(010) C4Si3Ti surface [Cm], t_film = 4.7 Å | r2SCAN+D3(BJ)-ATM | electron affinity 4.41 eV
(110) Li2NaSb surface [Fm-3m], t_film = 21.5 Å | HSE06 | electron affinity 2.64 eV
(010) Cd5SSe2Te2 surface [Cm], t_film = 4.4 Å | r²SCAN | electron affinity 3.50 eV
(010) LaS6Y3 surface [P2_1/m], t_film = 4.0 Å | SG4 | electron affinity 3.37 eV
(10-10) AgCl3Mg surface [P-31m], t_film = 5.7 Å | N12 | electron affinity 3.71 eV
Ag2GeO3 (silver metagermanate) [Cmc2_1], (100) surface plane, t_film = 9.7 Å | HSE06 | electron affinity 4.43 eV
(100) Cu2GeMgSe4 surface [I-42m], t_film = 5.7 Å | r2SCAN+D3(BJ) | electron affinity 3.54 eV
CuF3 (copper trifluoride), neutral vacancy on the Cu sublattice (V_Cu) in a sheet, 32-atom supercell | rMS-RPBEl | electron affinity 8.63 eV
rock-salt NaCl [Fm-3m], (001) surface, 5.6 Å film | HSE06@PBE | electron affinity 1.46 eV; vs lab value: NaCl (Fm-3m): electron affinity 0.5 eV (single crystal, from Ag vacuum threshold minus Ag contact barrier, internal photoemission threshold)
(100) BaGaLiP2 surface [C2/m], t_film = 21.6 Å | r2SCAN+D3(BJ)-ATM | electron affinity 2.58 eV
(11-20) CdHg3Se2Te2 surface [R3m], t_film = 4.5 Å | HSE06 | electron affinity 3.62 eV
(110) zinc blende boron monophosphide surface, t_film = 14.4 Å | PBEsol | electron affinity 5.24 eV